First-principles data

Task: estimate the LDA result for Li3TaS4 in P-43m.
Answer: theoretical band-gap energy 3.12 eV

Q: What does PET-OMAD-S (machine-learned potential) give for SrGa2Al4 in Cmmm?
A: The B0 is 58 GPa.